Simulation summary

| Formula | Symmetry | Functional | Result | measured |
|---|---|---|---|---|
| tetragonal Ir2MgLi3Sb2 | No. 122 | GGA-PBE | magnetic moment per atom 0.00 μB/atom | - |
| orthorhombic SnTiS3 | No. 62 | GGA-PBEsol | computed Eg (direct) 0.14 eV | - |
| cubic AlLa | No. 221 | r²SCAN | G 32 GPa; E-modulus 79 GPa | - |
| Y2MnCoSi2 | P4/nmm | r²SCAN | magnetic moment per atom 0.00 μB/atom | - |
| triclinic YTlI4 | No. 2 | r²SCAN | atomic volume 44.2 Å³/atom | - |
| FeF3 | Pm-3m | r²SCAN+U | crystallographic density Dx 3.27 g/cm³; E_hull (compound itself excluded from the hull) 9 meV per atom | FeF3 (hexagonal): density = 3.52 g/cm³ |
| W4BP | P4/nbm | a learned potential, which relaxed it where DFT didn't | MLIP equilibrium volume V0 13.08 Å³/atom; formation energy from geometry optimization with a machine learning interatomic potential alone -0.151 eV atom⁻¹; energy above the hull after geometry optimization with a machine-learning force field alone 115 meV per atom | - |
| Rb2Li4O3 | C2/m | r²SCAN+U | magnetic moment per atom 0.00 μB/atom | - |
| orthorhombic LaSCl | No. 62 | GGA-PBE | formation energy from the elements -2.29 eV atom⁻¹ | - |
| CeNi5As3 | Cmcm | r²SCAN | atomic volume 14.6 Å³/atom | - |
| orthorhombic RuP4H4 | No. 20 | HSE | computed Eg (direct) 2.89 eV | - |
| orthorhombic TaAgSe3 | No. 63 | r²SCAN+D4 | formation energy from the elements -0.62 eV atom⁻¹ | - |
| orthorhombic Ta5USi3 | No. 21 | GGA-PBE | formation energy from the elements -0.49 eV atom⁻¹ | - |
| trigonal Bi2Cs3Cl9 | No. 164 | r²SCAN+rVV10 | atomic volume 33.0 Å³/atom | - |
| orthorhombic NiK2F5 | No. 65 | r²SCAN+U | formation energy from the elements -2.51 eV atom⁻¹ | - |
| monoclinic LiBeSO4F | No. 4 | r²SCAN | crystallographic density Dx 2.34 g/cm³; E_coh 4.84 eV atom⁻¹ | - |